Relaxed structures from a DFT study of Mo on Si's site at the C core of the 90° Shockley partial in SiC (F-43m)

They can include metastable forms and reference structures, such as a clean host or a free molecule. Learned potentials proposed many of the starting structures, and made any amorphous part.

The defect in the dipole's cell (C288MoSi287, charge -1, net moment 1 μB), relaxed in r2SCAN:
576
Lattice="15.0888 -15.1411 0.0158 16.9147 15.1411 -0.0209 0 0 12.3218" pbc="T T T"
C 15.712 -12.926 0.022
Si 17.459 -12.288 0.02
C 12.065 -10.403 0.018
C 17.395 -10.403 0.012
Si 13.842 -9.774 0.016
C 8.448 -7.869 0.018
C 13.826 -7.878 0.01
Si 15.608 -7.254 0.008
Si 10.246 -7.231 0.008
C 15.641 -5.364 0.004
Si 22.663 -4.832 0.008
Si 6.6 -4.693 0.015
Si 12.091 -4.71 0.003
C 27.809 -2.875 0.036
C 6.524 -2.803 0.011
C 12.194 -2.819 0
Si 2.872 -2.196 0.021
Si 14.033 -2.194 0.001
C 2.618 -0.309 0.043
C 14.294 -0.312 0.001
C 29.332 -0.322 0.005
Si 0.811 0.321 0.021
Si 27.495 0.284 0.044
Si 6.053 0.359 0.023
C 16.284 2.212 -0.006
C 27.277 2.191 0.015
Si 23.57 2.762 0.031
Si 29.05 2.835 0.007
Si 12.828 2.902 -0.003
C 18.159 4.731 -0.003
C 23.563 4.695 0.009
C 12.869 4.768 0.002
Si 19.959 5.347 0
Si 25.366 5.344 0.008
Si 14.632 5.383 0
C 9.339 7.24 -0.009
C 19.97 7.25 0.001
C 14.635 7.261 0.004
Si 11.099 7.863 0.014
Si 16.4 7.892 0.001
Si 21.759 7.886 0.006
C 11.067 9.73 0.036
C 16.36 9.779 0.002
C 21.731 9.789 0
Si 12.808 10.389 0.016
Si 18.125 10.41 -0.001
C 18.028 12.299 -0.003
Si 14.445 12.929 0.005
Si 24.399 -2.405 0.063
C 24.434 -0.586 0.106
Si 10.915 0.503 0.137
Si 8.816 0.506 1.167
C 20.033 -10.372 1.532
C 16.489 -7.888 1.548
C 21.775 -7.889 1.534
Si 18.257 -7.259 1.544
Si 23.546 -7.295 1.545
C 18.28 -5.381 1.542
C 23.533 -5.449 1.549
C 12.968 -5.343 1.549
Si 20.052 -4.771 1.541
Si 9.367 -4.657 1.511
Si 14.772 -4.725 1.546
C 20.123 -2.899 1.535
C 14.876 -2.834 1.546
C 9.409 -2.729 1.451
Si 21.897 -2.303 1.55
Si 16.696 -2.204 1.535
Si 11.338 -2.148 1.527
C 22.148 -0.461 1.517
C 16.939 -0.319 1.522
Si 18.779 0.299 1.495
Si 30.177 0.316 1.547
C 3.264 2.227 1.542
C 13.651 2.223 1.537
C 18.974 2.193 1.521
C 8.452 2.318 1.467
Si 20.82 2.786 1.522
Si 4.985 2.9 1.521
Si 10.203 2.948 1.523
Si 15.431 2.852 1.536
C 15.498 4.74 1.538
C 20.859 4.701 1.534
C 26.284 4.717 1.546
C 10.223 4.796 1.535
Si 6.699 5.397 1.507
Si 11.991 5.387 1.539
Si 17.28 5.368 1.536
C 11.987 7.251 1.548
C 17.292 7.26 1.54
C 22.673 7.252 1.547
Si 13.745 7.886 1.544
Si 19.073 7.889 1.54
C 13.706 9.762 1.548
C 19.04 9.787 1.54
Si 15.456 10.406 1.542
Si 20.82 10.43 1.539
C 15.363 12.29 1.538
Si 17.103 12.934 1.536
C 16.895 14.825 1.535
C 13.059 -12.926 1.566
Si 14.818 -12.294 1.564
C 14.744 -10.403 1.556
Si 11.154 -9.776 1.561
Si 16.508 -9.773 1.552
C 11.143 -7.864 1.552
Si 7.548 -7.227 1.561
Si 12.937 -7.242 1.552
C 7.55 -5.293 1.551
Si 25.273 -4.796 1.605
C 3.824 -2.814 1.563
Si 26.928 -2.221 1.594
Si 5.609 -2.145 1.574
C 26.737 -0.377 1.59
C 5.339 -0.258 1.62
C 11.757 -0.297 1.588
Si 3.482 0.342 1.573
Si 13.501 0.331 1.556
C 24.501 2.222 1.585
Si 26.335 2.789 1.563
Si 22.668 5.322 1.556
C 25.215 -2.918 1.66
Mo 24.331 0.158 1.76
C 9.093 -0.276 2.894
Si 8.6 -2.102 3.024
Si 21.386 0.237 3.005
Si 7.582 2.945 3.016
C 7.583 4.798 3.042
C 15.72 -12.926 3.104
Si 17.468 -12.288 3.102
C 12.07 -10.401 3.1
C 17.398 -10.405 3.092
Si 13.846 -9.772 3.096
Si 19.152 -9.765 3.083
C 8.447 -7.874 3.1
C 13.829 -7.878 3.091
C 19.13 -7.896 3.082
Si 15.61 -7.253 3.088
Si 20.893 -7.283 3.078
Si 10.241 -7.222 3.088
C 15.642 -5.365 3.085
C 20.894 -5.431 3.081
C 10.257 -5.295 3.074
Si 22.66 -4.858 3.088
Si 12.081 -4.699 3.088
Si 17.427 -4.737 3.081
Si 6.652 -4.636 3.097
C 22.653 -3.045 3.09
C 17.525 -2.852 3.078
C 27.842 -2.888 3.107
C 12.162 -2.801 3.096
C 6.645 -2.668 3.097
Si 2.865 -2.198 3.098
Si 14.022 -2.188 3.088
Si 19.319 -2.229 3.071
C 2.629 -0.307 3.099
C 14.294 -0.305 3.107
C 19.548 -0.344 3.057
C 29.371 -0.319 3.095
Si 0.828 0.323 3.09
Si 10.866 0.349 3.09
Si 16.105 0.323 3.078
Si 27.532 0.296 3.065
C 21.686 2.142 3.076
C 11.018 2.238 3.058
C 16.29 2.213 3.072
C 27.289 2.199 3.099
C 5.826 2.349 3.073
Si 23.563 2.73 3.142
Si 18.097 2.836 3.063
Si 29.058 2.841 3.087
Si 12.793 2.858 3.072
C 12.848 4.739 3.077
C 18.165 4.734 3.072
C 23.565 4.675 3.113
Si 25.368 5.337 3.088
Si 9.346 5.4 3.07
Si 14.621 5.368 3.077
Si 19.966 5.352 3.073
C 9.339 7.251 3.076
C 14.628 7.251 3.081
C 19.98 7.262 3.077
Si 11.104 7.863 3.088
Si 16.396 7.886 3.08
Si 21.775 7.903 3.082
C 11.082 9.721 3.105
C 16.357 9.774 3.081
C 21.763 9.829 3.078
Si 12.821 10.382 3.091
Si 18.121 10.408 3.079
C 18.024 12.297 3.076
Si 14.467 12.931 3.081
Si 6.016 0.499 3.222
Si 24.324 -2.346 3.28
C 23.8 -0.601 3.864
Si 8.108 0.509 4.253
C 22.273 -0.521 4.438
Si 14.821 -12.295 4.647
C 14.744 -10.404 4.638
C 20.033 -10.368 4.633
Si 11.156 -9.774 4.637
Si 16.509 -9.773 4.633
C 11.143 -7.866 4.629
C 16.49 -7.888 4.629
C 21.779 -7.887 4.618
Si 18.259 -7.258 4.622
Si 23.548 -7.288 4.633
Si 7.545 -7.229 4.638
Si 12.937 -7.244 4.629
C 18.281 -5.382 4.622
C 23.546 -5.439 4.638
C 7.549 -5.297 4.637
C 12.969 -5.348 4.624
Si 20.054 -4.775 4.618
Si 9.363 -4.66 4.626
Si 14.772 -4.728 4.623
C 20.117 -2.908 4.617
C 3.806 -2.832 4.632
C 14.878 -2.84 4.622
C 9.401 -2.731 4.622
Si 21.887 -2.343 4.608
Si 26.967 -2.265 4.64
Si 16.691 -2.204 4.615
Si 5.574 -2.146 4.635
C 26.769 -0.374 4.597
C 16.929 -0.319 4.615
Si 13.437 0.342 4.644
Si 18.737 0.309 4.588
Si 30.203 0.317 4.624
C 3.258 2.227 4.632
C 13.639 2.224 4.616
C 18.955 2.201 4.605
C 8.442 2.319 4.551
Si 15.428 2.848 4.611
Si 20.791 2.808 4.598
Si 26.357 2.812 4.644
Si 4.982 2.907 4.625
Si 10.198 2.901 4.596
C 15.495 4.738 4.616
C 20.847 4.715 4.615
C 26.287 4.72 4.629
C 10.219 4.766 4.605
Si 22.657 5.333 4.633
Si 6.702 5.396 4.593
Si 11.985 5.376 4.618
Si 17.279 5.364 4.613
C 11.985 7.243 4.626
C 17.29 7.256 4.618
C 22.668 7.257 4.625
Si 13.746 7.876 4.623
Si 19.071 7.884 4.618
C 13.712 9.749 4.626
C 19.036 9.779 4.618
Si 15.46 10.4 4.623
Si 20.814 10.421 4.618
C 15.372 12.287 4.621
Si 17.113 12.933 4.62
C 16.924 14.826 4.621
C 13.061 -12.928 4.652
Si 25.303 -4.828 4.672
C 25.293 -2.989 4.721
Si 11.294 -2.151 4.651
C 5.165 -0.284 4.689
C 11.575 -0.267 4.693
Si 3.421 0.333 4.659
C 24.575 2.131 4.715
Si 25.004 0.235 4.953
C 7.827 -0.285 5.964
Si 21.477 0.244 6.023
Si 19.322 -2.226 6.143
Si 8.318 -2.137 6.097
C 19.605 -0.343 6.094
Si 16.09 0.324 6.146
Si 27.571 0.263 6.13
C 21.688 2.15 6.12
C 5.878 2.253 6.15
Si 18.087 2.84 6.145
Si 7.591 2.931 6.104
C 7.582 4.785 6.127
Si 9.347 5.383 6.144
C 15.72 -12.925 6.19
Si 17.465 -12.285 6.184
C 12.059 -10.41 6.181
C 17.4 -10.398 6.174
Si 13.84 -9.776 6.178
Si 19.151 -9.745 6.165
C 8.443 -7.877 6.18
C 13.824 -7.88 6.172
C 19.138 -7.873 6.163
Si 15.608 -7.254 6.168
Si 20.907 -7.259 6.158
Si 10.241 -7.237 6.168
C 15.64 -5.364 6.166
C 20.925 -5.389 6.161
C 10.27 -5.324 6.154
Si 22.7 -4.793 6.173
Si 6.599 -4.694 6.176
Si 12.087 -4.713 6.164
Si 17.427 -4.736 6.16
C 22.753 -2.913 6.17
C 27.846 -2.913 6.182
C 6.523 -2.803 6.173
C 12.191 -2.821 6.161
C 17.525 -2.848 6.157
Si 2.875 -2.197 6.184
Si 14.029 -2.195 6.161
C 2.628 -0.309 6.212
C 14.289 -0.312 6.162
C 29.373 -0.334 6.163
Si 0.828 0.322 6.194
Si 6.053 0.359 6.185
C 16.28 2.213 6.153
C 27.277 2.163 6.185
C 11.075 2.346 6.152
Si 23.547 2.75 6.194
Si 29.051 2.833 6.173
Si 12.828 2.901 6.156
C 18.157 4.733 6.155
C 23.553 4.682 6.175
C 12.869 4.767 6.16
Si 19.956 5.35 6.156
Si 25.354 5.333 6.166
Si 14.632 5.382 6.159
C 9.342 7.234 6.152
C 14.635 7.259 6.164
C 19.968 7.251 6.161
Si 11.105 7.849 6.173
Si 16.401 7.889 6.161
Si 21.757 7.886 6.164
C 11.083 9.707 6.197
C 16.361 9.775 6.164
C 21.73 9.789 6.16
Si 12.825 10.36 6.168
Si 18.126 10.408 6.161
C 18.032 12.297 6.162
Si 14.471 12.912 6.163
Si 24.524 -2.321 6.297
Si 10.916 0.502 6.298
C 25.07 -0.505 6.764
Si 8.816 0.504 7.328
C 26.585 -0.49 7.525
C 9.408 -2.73 7.612
C 22.133 -0.388 7.61
C 8.452 2.316 7.628
C 13.059 -12.932 7.728
Si 14.819 -12.295 7.726
C 14.742 -10.405 7.718
C 20.034 -10.371 7.694
Si 11.133 -9.802 7.72
Si 16.508 -9.772 7.713
C 11.13 -7.883 7.712
C 16.491 -7.886 7.708
C 21.776 -7.89 7.695
Si 12.929 -7.252 7.712
Si 18.261 -7.254 7.704
Si 23.547 -7.302 7.704
Si 7.545 -7.228 7.721
C 23.54 -5.458 7.708
C 12.963 -5.35 7.71
C 18.287 -5.373 7.7
C 7.549 -5.294 7.712
Si 20.062 -4.759 7.698
Si 9.366 -4.659 7.672
Si 14.767 -4.729 7.706
C 20.137 -2.876 7.687
C 3.825 -2.814 7.726
C 14.871 -2.836 7.706
Si 21.912 -2.279 7.689
Si 26.957 -2.328 7.726
Si 16.687 -2.205 7.695
Si 5.609 -2.145 7.737
Si 11.336 -2.149 7.688
C 11.756 -0.298 7.75
C 16.926 -0.318 7.684
Si 3.486 0.342 7.74
Si 13.501 0.331 7.718
Si 18.752 0.307 7.651
Si 30.174 0.313 7.707
C 3.267 2.227 7.705
C 13.65 2.223 7.699
C 18.961 2.197 7.681
Si 26.27 2.725 7.716
Si 20.798 2.798 7.679
Si 4.987 2.901 7.683
Si 10.204 2.945 7.684
Si 15.43 2.852 7.697
C 15.497 4.74 7.7
C 20.85 4.707 7.695
C 26.245 4.669 7.704
C 10.223 4.791 7.696
Si 22.656 5.329 7.714
Si 6.699 5.397 7.668
Si 11.992 5.38 7.7
Si 17.28 5.367 7.698
C 11.99 7.24 7.71
C 17.291 7.259 7.703
C 22.668 7.255 7.705
Si 13.747 7.878 7.708
Si 19.073 7.888 7.702
C 13.71 9.754 7.715
C 19.04 9.785 7.703
Si 15.459 10.398 7.707
Si 20.82 10.43 7.701
C 15.367 12.283 7.706
Si 17.106 12.931 7.702
C 16.891 14.822 7.704
Si 25.289 -4.846 7.768
C 25.26 -3.009 7.842
C 5.341 -0.258 7.783
C 24.376 2.109 7.784
Si 23.882 0.229 7.955
C 9.093 -0.276 9.056
Si 19.151 -9.765 9.244
C 19.13 -7.894 9.242
Si 15.606 -7.257 9.247
Si 20.893 -7.282 9.237
Si 10.237 -7.228 9.249
C 15.64 -5.367 9.244
C 20.895 -5.427 9.237
C 10.255 -5.299 9.235
Si 22.662 -4.859 9.237
Si 12.079 -4.701 9.249
Si 17.426 -4.737 9.239
C 22.663 -3.037 9.221
C 17.524 -2.851 9.233
Si 19.315 -2.228 9.226
Si 8.6 -2.102 9.185
C 19.537 -0.34 9.207
C 29.272 -0.332 9.208
Si 16.104 0.324 9.245
Si 21.335 0.257 9.159
Si 27.397 0.266 9.177
C 11.018 2.238 9.22
C 16.289 2.213 9.236
C 21.661 2.15 9.241
C 27.247 2.168 9.237
C 5.827 2.348 9.234
Si 18.095 2.837 9.231
Si 29.036 2.821 9.237
Si 7.582 2.943 9.177
Si 12.794 2.857 9.235
C 12.849 4.737 9.242
C 18.163 4.733 9.236
C 7.583 4.795 9.202
Si 25.354 5.332 9.247
Si 9.345 5.394 9.23
Si 14.621 5.367 9.241
Si 19.963 5.351 9.239
C 9.339 7.243 9.236
C 14.627 7.251 9.248
C 19.979 7.261 9.241
Si 16.395 7.885 9.244
Si 21.773 7.905 9.244
C 16.356 9.773 9.247
C 21.762 9.83 9.24
Si 18.121 10.406 9.243
C 18.022 12.296 9.241
Si 14.452 12.92 9.24
C 15.72 -12.926 9.265
Si 17.467 -12.289 9.263
C 12.053 -10.418 9.258
C 17.397 -10.405 9.253
Si 13.836 -9.782 9.255
C 8.443 -7.878 9.259
C 13.823 -7.886 9.25
Si 6.651 -4.636 9.258
C 27.831 -2.894 9.282
C 12.161 -2.803 9.258
C 6.646 -2.669 9.258
Si 2.864 -2.199 9.261
Si 14.021 -2.189 9.25
C 2.624 -0.308 9.262
C 14.294 -0.306 9.271
Si 0.82 0.322 9.254
Si 10.866 0.348 9.252
Si 23.53 2.769 9.308
C 23.547 4.691 9.272
Si 11.107 7.843 9.254
C 11.087 9.69 9.275
Si 12.817 10.367 9.261
Si 24.344 -2.358 9.366
Si 6.017 0.498 9.384
C 23.826 -0.522 9.723
Si 8.109 0.509 10.415
C 22.307 -0.528 10.523
Si 21.888 -2.354 10.744
C 8.442 2.318 10.712
C 13.043 -12.933 10.799
Si 14.81 -12.301 10.801
C 14.738 -10.409 10.796
C 20.03 -10.37 10.793
Si 11.155 -9.775 10.798
Si 16.505 -9.777 10.793
C 11.142 -7.866 10.788
C 16.486 -7.89 10.788
C 21.774 -7.893 10.777
Si 18.255 -7.261 10.782
Si 23.543 -7.296 10.789
Si 7.546 -7.228 10.8
Si 12.937 -7.245 10.79
C 18.277 -5.383 10.78
C 23.531 -5.449 10.791
C 7.549 -5.297 10.797
C 12.97 -5.349 10.784
Si 20.05 -4.778 10.775
Si 25.287 -4.84 10.819
Si 9.364 -4.659 10.787
Si 14.773 -4.728 10.784
C 25.25 -2.997 10.847
C 20.116 -2.904 10.764
C 3.806 -2.833 10.793
C 14.881 -2.84 10.782
C 9.401 -2.731 10.783
Si 26.924 -2.256 10.815
Si 11.294 -2.151 10.813
Si 16.696 -2.205 10.778
Si 5.574 -2.146 10.796
C 26.698 -0.36 10.775
C 16.939 -0.32 10.778
Si 3.42 0.333 10.819
Si 13.438 0.342 10.807
Si 18.751 0.306 10.763
Si 30.135 0.313 10.773
C 3.257 2.226 10.792
C 13.639 2.224 10.779
C 18.958 2.199 10.773
C 24.557 2.163 10.837
Si 15.428 2.848 10.776
Si 20.792 2.802 10.779
Si 26.346 2.818 10.801
Si 4.981 2.905 10.786
Si 10.198 2.901 10.758
C 15.496 4.737 10.78
C 20.849 4.712 10.783
C 26.285 4.723 10.785
C 10.218 4.766 10.767
Si 22.654 5.344 10.799
Si 6.699 5.392 10.753
Si 11.985 5.375 10.784
Si 17.28 5.364 10.778
C 11.985 7.24 10.796
C 17.29 7.256 10.782
C 22.666 7.263 10.787
Si 13.743 7.88 10.791
Si 19.072 7.884 10.782
C 13.704 9.757 10.799
C 19.036 9.779 10.78
Si 15.453 10.405 10.788
Si 20.814 10.42 10.78
C 15.357 12.293 10.785
Si 17.1 12.934 10.78
C 16.882 14.826 10.768
C 5.165 -0.284 10.85
C 11.575 -0.267 10.855
Si 24.914 0.287 10.918
C 7.827 -0.284 12.126
Si 21.57 0.22 12.237
Si 19.146 -9.752 12.325
C 19.128 -7.884 12.323
Si 20.895 -7.275 12.318
C 20.899 -5.415 12.32
C 10.273 -5.32 12.314
Si 17.428 -4.737 12.322
C 22.669 -2.987 12.319
C 17.531 -2.85 12.317
Si 19.334 -2.228 12.308
Si 8.319 -2.137 12.258
C 19.641 -0.35 12.256
Si 16.098 0.322 12.311
C 21.721 2.137 12.292
C 5.877 2.253 12.31
C 11.075 2.347 12.313
Si 18.091 2.837 12.313
Si 7.591 2.932 12.264
C 7.581 4.786 12.288
Si 9.346 5.386 12.306
